Zr<sub>8</sub>LiPdAg<sub>2</sub> [I4/mmm, No. 139] by PET-OMat-S (machine-learned potential) => average volume per atom 20.9 Å3/atom
Sc<sub>2</sub>O<sub>2</sub>Se [P-3m1, No. 164] by DFT-HSE06 => calculated band-gap energy 2.10 eV
InGa<sub>5</sub>ScSb<sub>7</sub> [R3m, No. 160] by GAM => calculated band-gap energy 0.00 eV
RhAl<sub>7</sub> [P4/mmm, No. 123] by DFT-HSE06 (remark: without LO-TO splitting) => highest phonon wavenumber at q = 0 (without LO–TO splitting) 360 cm⁻¹